reaction 5 Al(C2H5)3(g) + TiI4(g) → TiAl(s) + 4 Al(C2H5)2I(g) + 7 C2H2(g) + 21/2 H2(g) | CCSD(T) with measured sublimation enthalpies and rev-vdW-DF2's formation energy of the solid | reaction enthalpy at 298 K 16.89 eV
wet chemical oxidation of the In-P bond in InP (cluster model In(OH)$_2$(H$_2$O)-PH$_2$) by HO$_2$⁻ in water, 3 further explicit waters, etchant at 1 mol/L, multistep oxidation | PBE0-D3(BJ)/SMD//B3LYP-D4 (remark: this method missed its lab check; includes the metal's uptake of water; the metal may hold too few waters) | Gibbs energy of the third intermediate relative to the separated reactants (with the bond whole and a new group other than water on the metal after the oxidant has split, 25 °C) -313.0 kJ/mol | Gibbs free energy of the fourth transition state (In-P bond cleavage) relative to the separated reactants at 25 °C -306.1 kJ/mol | ΔG(separated reactants → product complex) at 25 °C -331.4 kJ/mol
gas-phase EI fragmentation SiF(OH) + e⁻ → [Si(OH)]⁺ + F + 2e⁻ | CCSD(T)//ωB97X-D3(BJ) (remark: not checked against measurements) | thermochemical onset at 0 K 13.16 eV
molybdenum phosphide (MoP) [P$\bar{6}$m2, No. 187], isolated 0.84 nm thick (10$\bar{1}$0) slab, 6 atomic layers, unlike faces with the top one P-terminated, with 9.7 N atoms/nm² adsorbed in an ordered layer on the top face | PBEsol on rescaled r²SCAN geometries (remark: this method missed its lab check on elements' work functions) | average work function of the top and bottom surfaces 4.68 eV
Hf$_{0.5}$Zr$_{0.5}$O$_2$ with the monoclinic P21/c structure, Sr acceptors on 3.12% of the cation sublattice, O-site vacancies (1.56%) providing charge compensation, clamped to the polar phase's (001) plane at +2% biaxial strain, in its own lowest orientation, one quasi-random Zr16Hf15SrO63 cell | r2SCAN meta-GGA (remark: not checked against measurements) | pseudocubic short-axis length 5.158 angstrom | middle pseudocubic lattice parameter 5.163 angstrom | largest of the three pseudocubic cell lengths 5.383 angstrom
non-crystalline In–Ga–Zn oxide with [In]:[Ga]:[Zn] = 5:1:3, O atom (bonded to 3 In and 1 Zn; 3.73 Å from the defect) at interstitial H (charge -1; as a hydroxyl; nearest metals Zn at 2.6 Å, In at 2.6 Å, Zn at 3.0 Å, In at 3.0 Å and In at 3.2 Å) | LAK on r²SCAN geometries (remark: such values missed their lab check; a learned potential made the glass; it may ionize in a larger cell; metals trap two of the electrons, and in HSE06 such forms are almost never as stable as charge +1; includes a lasting rearrangement of the glass) | ¹⁷O NMR quadrupolar coupling parameter C_Q 2.90 MHz
dissociation of adsorbed CH$_3$NCH$_2$ into adsorbed CH$_3$NCH and H on Ir(111) | RPBE//rev-vdW-DF2 (remark: not checked against measurements) | ΔE$_{rxn}$ (species adsorbed separately) -0.38 eV
AlN(0001) with 3 OH + 1 H$_2$O per four top-layer Al atoms, one on each, etch step *Al + *OH + HF(g) + H2O(g) → *Al-F + H2O(g) + H2O(g) (HF turning OH into H2O, with H2O as the proton's relay), 1.00 nm² cell | transition-state theory on rev-vdW-DF2//r²SCAN+rVV10 (remark: not checked against measurements; a lower path may exist; other bonds change too; the polar slab has an unscreened field; the products lie above the transition state; the surface is metastable, as it has a lower form) | log10 of the rate constant of crossing the barrier in s⁻¹ (from an intermediate, 25 °C) 0.3 | log10 of the rate constant of crossing the barrier in s⁻¹ (from an intermediate, 250 °C) 5.9 | log10 of the rate constant of crossing the barrier in s⁻¹ (from an intermediate, 600 °C) 8.9
bare Mo(110) surface, bis(tert-butylimido)bis(dimethylamido)molybdenum adsorbed on a full inhibitor layer of trimethoxy(propyl)silane (bound by Si(nPr)(OMe)3 → SiC5H13O2* + CH2O* + ½ H2; 2.0 per nm²), 1.54 nm² cell, gas at 10 Pa | transition-state theory on r²SCAN+rVV10 (remark: not checked against measurements; with estimated vibrations) | log10 of the fractional coverage of physisorbed or chemisorbed intact molecules in equilibrium with the gas at 250 °C, not counting reactions -8.0
TiSi(210) surface reaction CH$_3$C* → CH$_2$C* + H* (Si-terminated slab, cell edges b < c < a) | harmonic transition-state theory on RPBE//rev-vdW-DF2 | log10(k$_f$/s⁻¹) at 200 °C 7.3 | log10(k$_f$/s⁻¹) at 300 °C 8.3 | log10(k$_f$/s⁻¹) at 400 °C 9.1 | log10 of the reverse rate coefficient in s⁻¹ per surface site at 300 °C, for unit coverages of the reacting species 10.8
m-hafnia, nitrogen–carbon complex (N$_\text{O}$–C$_\text{O}$), charge +2, spin 1/2, on the O site with 3 Hf at a mean 2.08 Å and the O site with 3 Hf at a mean 2.08 Å, about C1 symmetry, nucleus: O with 4 Hf at 2.11 to 2.32 Å, 3.52 Å from the atom with the most spin | HSE06 hybrid DFT | oxygen-17 hyperfine interaction tensor eigenvalue closest to zero -4.52 MHz | ¹⁷O principal hyperfine coupling constant (middle by magnitude) -4.55 MHz | ¹⁷O A-tensor eigenvalue of largest magnitude -9.55 MHz | A$_{iso}$^core(¹⁷O) 1.12 MHz
gaseous Pd(allyl)2 | PBE0-D3(BJ) | electric dipole moment 0.00 D | E(HOMO) -5.94 eV | calculated HOMO/LUMO gap, ΔE$_H$-L 5.53 eV | ZPE 370.5 kJ/mol | standard molar entropy at 298 K 366 J/(mol K) | wavenumber of the strongest IR-active mode in the harmonic approximation 468 1/cm
ferroelectric lithium tantalate [R3c, No. 161], substitutional magnesium on the tantalum site (Mg$_\text{Ta}$) | G0W0@r²SCAN + r²SCAN relaxation energies (remark: the host's gap is unsure; the carriers probably lie mostly on the host's atoms; not converged with the cell's size; not checked against measurements) | ε(0/1+) − E$_v$ 1.68 eV
wurtzite Al$_{0.67}$Sc$_{0.33}$N(0001) capacitor with B-terminated ZrB$_2$(0001) electrodes under short-circuit boundary conditions, 8 cation planes thick, ordered alloy with zigzag chains of the rarer cation, AlB2-type ZrB2 strained to fit the film, abrupt single-domain model | PBEsol in Quantum ESPRESSO on r²SCAN+rVV10 geometries (remark: the same calculation in HSE06 missed its lab check) | n-type SBH (polarization away from the interface) 1.00 eV | electron Schottky barrier height with polarization pointing toward the interface 2.03 eV | φ$_{Bp}$ at the interface where P points from the electrode into the film 2.03 eV | E$_F$ − E$_V$ at the interface that the polarisation points towards 1.00 eV
the reaction Al(C2H5)2(Cp)* → Al(C2H5)2* + (Cp)* on Al/Ir-terminated IrAl(110) | RPBE//rev-vdW-DF2 | intrinsic activation energy of the surface step, from the adsorbed reactant 0.43 eV | apparent activation barrier, referenced to the gas-phase reactant -0.73 eV
amorphous Si2N2O with 1.7 NH2, 3.4 OH and 3.4 NH per nm², reaction NH2* + aniline → NHPh* + NH3, 1.18 nm² cell, gas at 10 Pa | transition-state theory on r²SCAN+rVV10 (remark: this method missed its lab check on sticking probabilities; a lower path may exist; its edge-sharing tetrahedra may be unusually reactive; one patch of a glass that a learned potential made; the slab has a lower form) | log10 of net reaction events per site per second at 150 °C, disregarding competing reactions -10.7 | log10 of net reaction events per site per second at 250 °C, disregarding competing reactions -9.0 | log10 of net reaction events per site per second at 350 °C, disregarding competing reactions -7.8 | log10 of net reaction events per site per second at 450 °C, disregarding competing reactions -6.9